{"formula": "gas-phase reaction BMe2Et → BHMe2 + C2H4", "xc": "r2SCAN-D4//PBE0-D3(BJ)", "remark": "not checked against measurements", "enthalpy of reaction at 298 K [kJ/mol]": 144.7}
{"formula": "reaction of Ti(CH3)Cl3 with Si2H6 to form Ti(SiH3)(CH3)Cl2 and SiH3Cl in the gas phase", "xc": "r2SCAN-D4//ωB97X-D3(BJ)", "remark": "not checked against measurements", "ΔH_rxn at 298 K [kJ/mol]": 108.7}
{"formula": "the gas-phase reaction Mo(NEt2)5 → Mo(NHEt)(NEt2)4 + C2H4", "xc": "PBE0-D3(BJ)", "remark": "not checked against measurements", "enthalpy of reaction at 298 K [kJ/mol]": 49.2, "reaction entropy at 298 K and 1 bar [J/(mol K)]": 194}
{"formula": "gas-phase reaction of MoCl5 with (CH3)2NNH2 to form Mo(CH3N(CH3)NH)Cl4 by proton transfer and HCl elimination", "xc": "r2SCAN-D4//ωB97X-D3(BJ)", "remark": "the same calculation in ωB97M-V missed its lab check on transition metals' reaction enthalpies", "ΔH_rxn at 298 K [kJ/mol]": -58.1}
{"formula": "gas-phase reaction MeCpH → cyclo[C(CH2)CH2CHCHCH] + H", "case": "MeCpH: 1-methylcyclopentadiene", "xc": "rev-vdW-DF2//PBE0-D3(BJ)", "remark": "not checked against measurements", "enthalpy of reaction at 298 K [kJ/mol]": 330.6}
{"formula": "gas-phase reaction Ti(NMe2)3(StBu) → Ti(NMe2)3(SH) + Me2C=CH2", "xc": "r2SCAN-D4//PBE0-D3(BJ)", "remark": "not checked against measurements", "enthalpy of reaction at 298 K [kJ/mol]": 62.9}
{"formula": "the gas-phase insertion Nb(CH3)3Cl2 + SiH2 → Nb(SiH2CH3)(CH3)2Cl2", "xc": "PBE0-D3(BJ)//ωB97X-D3(BJ)", "remark": "the same calculation in ωB97M-V missed its lab check on transition metals' reaction enthalpies", "ΔH_rxn at 298 K [kJ/mol]": -257.7}
{"formula": "the gas-phase ligand exchange Pt(MeCp)(CH3)3 + Al(CH3)3 → Pt(CH3)4 + Al(MeCp)(CH3)2", "xc": "PBE0-D3(BJ)//ωB97X-D3(BJ)", "remark": "not checked against measurements", "ΔH_rxn at 298 K [kJ/mol]": 123.4}
{"formula": "gas-phase reaction CF3CHCHC(CF3)O → CF2CHCHC(CF3)O + F", "xc": "r2SCAN+rVV10//PBE0-D3(BJ)", "remark": "not checked against measurements", "enthalpy of reaction at 298 K [kJ/mol]": 413.4}
{"formula": "MoO2Cl2 + SiH3N(CH3)2 → MoO2(N(CH3)2)Cl + SiH3Cl (ligand exchange, gas phase)", "xc": "PBE0-D3(BJ)//ωB97X-D3(BJ)", "remark": "not checked against measurements", "ΔH_rxn at 298 K [kJ/mol]": -33.8}
{"formula": "the gas-phase reaction Ag(NEt2) → AgH + EtN=CHMe", "xc": "PBE0-D3(BJ)", "remark": "not checked against measurements", "enthalpy of reaction at 298 K [kJ/mol]": 35.9, "reaction entropy at 298 K and 1 bar [J/(mol K)]": 155}
{"formula": "gas-phase reaction SiI3OH → SiI2O + HI", "xc": "r2SCAN+rVV10//PBE0-D3(BJ)", "remark": "not checked against measurements", "enthalpy of reaction at 298 K [kJ/mol]": 239.1}